First-principles data

formula, space group, system, functional, result
Co₆AgAl, "R3̄m, No. 166", "double counting: fixed, bands: r2scan, kelvin: 600", r²SCAN+DMFT at 600 K with a fixed double counting, magnetic-ion contribution to the states at the poorer edge of the DMFT gap (0 if there is no gap or a wide band sets it) 0.00 %; DMFT lasting moment m averaged over the Co sites 0.94 μB
BiCuVO₆, "P1̄, No. 2", -, r²SCAN+rVV10, crystal density 6.56 g/cm³; energy relative to the most stable decomposition products 68 meV/atom; cohesion energy 4.76 eV per atom
IrSi₂O₆, "P1̄, No. 2", spin-restricted, r²SCAN+rVV10, formation energy -2.20 eV per atom
InBS₃, "P1̄, No. 2", -, r2SCAN, crystal density 3.68 g/cm³; energy relative to the most stable decomposition products 38 meV/atom; cohesion energy 4.09 eV per atom
Zr₃Mn₂Rh₈Ga₄Sn, "P3m1, No. 156", -, r2SCAN, maximum magnetic moment on an individual atom 3.93 μB; μ0M 0.01 T; magnitude of the spin polarisation P at the Fermi energy 27 %; FM stabilisation energy against the most favourable competing order -102 meV per magnetic atom
HfSi₃, "Cmcm, No. 63", -, r2SCAN, formation energy -0.22 eV per atom
Ba₃Cu₂O₅, "Pmmn, No. 59", -, r2SCAN, "calculated smallest direct band-gap energy Eg,dir 0.74 eV"
MgAl₃O, "P3m1, No. 156", -, r2SCAN, crystal density 2.80 g/cm³; energy relative to the most stable decomposition products 118 meV/atom; cohesion energy 4.14 eV per atom; N(EF) 0.23 per eV per atom
MgBeTe₂, "P3m1, No. 156", -, r²SCAN+rVV10, formation energy -0.70 eV per atom
BaCdInBi₂, "I4̄m2, No. 119", (114) face, r²SCAN+rVV10, surface energy σ 0.34 J/m^2
Sr₂MgIrO₆, "I4/m, No. 87", -, HSE06, "calculated smallest direct band-gap energy Eg,dir 1.77 eV"
Ba₂LuO₃(O₂), "P2₁/c, No. 14", -, HSE06, formation energy -2.50 eV per atom